DFT results

Ni₂Cu₂InGa in P6̄m2, no. 187 / MACE-MPA-0 (machine-learned potential) / Voigt–Reuss–Hill shear modulus 36.53 GPa / VRH Young's modulus 100.4 GPa / C11 214.1 GPa / C12 149.2 GPa / C13 56.53 GPa / C33 253.5 GPa